First-principles data

## Mo(NtBu)2(NMe2)2 adsorbed on amorphous HfO2 with 6.7 OH per nm², molecular adsorption, coverage 0.42 nm⁻²
r²SCAN+rVV10 results
remark: one small patch, and a learned potential made the glass; at best metastable, as a reacted form is lower in r2SCAN+rVV10
E_def,surf: 0.66 eV
molecular deformation energy on adsorption: 1.15 eV
E_int between the deformed adsorbate and surface: -3.51 eV
nonlocal vdW term of the adsorption energy: -1.12 eV